formula  symmetry  case  theory  remark  distance between Cl and its nearest neighbor Ce in the +1 charge state [Å]  Δr(Cl) from the lattice site, q = +1 [Å]  distance between Cl and its nearest neighbor Ce in the 0 charge state [Å]  Δr(Cl) from the lattice site, q = 0 [Å]
ceria (CeO2)  Fm-3m  Cl on O's site  HSE  this charge state isn't settled  2.63  0.00  2.61  0.07